## hafnium replacing one molybdenum atom 2.4 Å beneath the silicon-terminated (10-11) face of hexagonal MoSi2
r2SCAN+rVV10 on rescaled rev-vdW-DF2 geometries results
remark: the same calculation in rev-vdW-DF2 missed its lab check on pure metals
Hf-for-Mo substitution energy vs. solid hafnium and molybdenum: 0.46 eV
energy of segregation from the corresponding site 4.6 Å deep to this site (negative if favorable): 0.17 eV

## N2O adsorbed on the clean m-HfO2(-111) surface, molecular adsorption, coverage 0.76 nm⁻²
HSE06-D3//r2SCAN+rVV10 results
E_ad (negative values indicate attraction to the surface): -0.52 eV

## Rh(acac)3-based thermal ALD of rhodium on rhodium (111) with N2H4 as the reactant gas, doses: 10 Pa for 2 s then 100 Pa for 10 s, with 5 s purges, acac: acetylacetonate
a mean-field microkinetic model on rev-vdW-DF2 (worse than guessing on published processes) results
remark: this model missed its lab check; the model has no sink for the precursor's carbon, so any that stays limits growth; self-limited growth
net Rh growth per cycle at 300 °C: 0.93 atoms/nm²
net Rh growth per cycle at 400 °C: 0.89 atoms/nm²

## Eu-doped monoclinic Hf0.5Zr0.5O2 (P21/c) with Eu on 6.25% of cation sites and charge-compensating vacancies on 1.56% of O sites, σ = 0, single SQS configuration, Hf15Zr15Eu2O63
r2SCAN+rVV10 results
ECN of O: 3.4
mean bond length around O: 2.138 Å

## gaseous NbS2⁻, anion of: niobium disulfide
ωB97M-V//ωB97X-D3(BJ) results
ground-state multiplicity: 3

## pristine (111) face of Cu2O, ordered monolayer of the phosphonic acid C10H6F17O3P (R-PO(OH)2 → RPO3H* + H*, R = 1H,1H,2H,2H-perfluorodecyl, H* on a surface anion), 1-molecule cell, 3.23 molecules/nm²
BEEF-vdW on rev-vdW-DF2 geometries results
remark: this kind of calculation missed its lab check; such changes were mostly too negative; a non-stoichiometric surface may be more stable; includes a rearrangement of the surface
coating-induced work function change Δφ from the vacuum level shift under flat-band conditions: 0.42 eV

## Zr(NEtMe)4 adsorbed on Si(110), with one H on each top Si atom, molecular adsorption, coverage 0.60 nm⁻²
HSE06-D3//r2SCAN+rVV10 results
remark: not checked against measurements
E_ad (negative values indicate attraction to the surface): -0.83 eV

## Mo_6 cluster adsorbed on Pt(111), energetically best mounded or standing shape
r2SCAN+rVV10 results
remark: the program warned about an electronic state
minimum intra-cluster Mo-Mo bond length: 2.42 Å
nearest-neighbor distance to a surface Pt atom: 2.52 Å
net Bader charge of the cluster: 2.68 e
net spin magnetization of the cluster by Hirshfeld partitioning: 0.0 μB
E_adh, frozen free-cluster reference (positive = bound): 17.04 eV

## amorphous SiO2 with 4.1 OH per nm², band of the symmetric C-H stretch of CH3 bonded to Si (3 modes per cell) at the reacting site after the step O-H* + SiMe3(OEt) → O-SiMe3* + EtOH, 1.5 nm² cell
DFT (PBEsol) results
remark: not checked against measurements; one small patch, and a learned potential made the glass; the product may have lower forms; rough, from few k-points
per-cell infrared absorption intensity summed over x and y in the surface plane: 4.3 km/mol

## gas-phase dissociative electron attachment e⁻ + BCl2(OPh) → BCl2 + OPh⁻
PBE0-D3(BJ)//ωB97X-D3(BJ) results
remark: not checked against measurements
thermochemical onset at 0 K: 2.58 eV

## first transition state in the aqueous cleavage of the Si-N bond of Si(NH2)2(OH)-NHSiH3 (a cluster model of silicon nitride) by NH2OH (by its O), 3 further explicit waters, etchant at 1 mol/L, associative path; at this point: Si-O forms
B3LYP-D4/C-PCM results
r(Si–N_leaving): 1.729 Å
unsigned wavenumber of the imaginary mode: 126 1/cm
length of the partially formed Si-O bond: 2.469 Å
forming bond–leaving group bond angle: 89 °

## B2 ruthenium monoaluminide (Pm-3m), structure optimized with r2SCAN
PBEsol + Boltzmann transport with a constant mean free path results
remark: the same calculation in r2SCAN missed its lab check
n_H(295 K) from the magnitude of the mean Hall coefficient: 4.50 ×10²² cm⁻³
Hall mobility μ_H at 295 K per nanometer of mean free path: 2.49 cm2/V·s

## aluminium arsenide, Mo-on-Al substitution (Mo(Al)), charge state +1, 2 unpaired electrons
HSE06 (partly with r2SCAN force constants) + T-matrix results
remark: not checked against measurements; the defect's scattering is probably a little low; a weak resonance can come from the cell's size; leaves out scattering by the defect's spin or reorientation
frequency of resonant phonon scattering: 2.2 THz

## O-site N in amorphous In-Zn mixed oxide ([In]:[Zn] = 1:1), on a fourfold-coordinated O site with Zn (1.92, 1.96, 2.04 Å) and In (2.21 Å) neighbors in the pristine host
HSE06 hybrid DFT results
remark: a learned potential made the glass; not checked against measurements, and a related check on crystals missed; a single hole may be bound too weakly; one site in one model; includes a lasting rearrangement of the glass
effective electron–electron correlation energy U: -0.58 eV

## bare β-Si3N4(0001), surface Si atom (bonded to 3 N, and to C of the adsorbate; 0.2 Å below the adsorbate-free surface's top heavy atom; one of 3 alike) beside reacted AlMe3 (split into Al (on N) and 3 × CH3 (on Si)), coverage 0.67 per nm²
r2SCAN ΔSCF on r2SCAN+rVV10 geometries results
remark: its lab check passed, but had no case like this; the surface is metastable, as it has a lower form; other products may be lower
Si 2p3/2 XPS binding energy referred to the vacuum level of the surface before adsorption and calibrated to a single measured peak: 107.00 eV
Si 2p3/2 chemical shift referenced to the substrate's own Si 2p3/2 line: 0.19 eV
initial-state contribution to the Si 2p3/2 core-level shift relative to the substrate peak: 0.14 eV
Si 2p3/2 XPS shift due to final-state effects, measured from the substrate's own peak: 0.05 eV

## 4H-SiC (P63mc), B on Si's site, on the hexagonal site of Si, net spin 1 μB at charge 0 and 0 μB at charge -1
HISS results
remark: such values missed their lab check
classical (Franck-Condon) emission energy for radiative electron capture at charge 0: 1.64 eV
vertical excitation energy from the defect level to the CBM, initial charge state -1: 3.62 eV
vertical emission energy for radiative capture of a hole by the defect in charge state -1: 0.06 eV
vertical photoionisation energy for hole release from charge state 0: 2.05 eV